First-principles data

r²SCAN+U gives Cs3NiO2(O2) [P21/m] (remark: the magnetic order is undecided) a maximum local magnetic moment of 0.75 μB, a magnetisation μ0M of 0.06 T, an abs(P(EF)) of 100 % and a min(E_non-FM) − EFM of 2 meV per magnetic atom.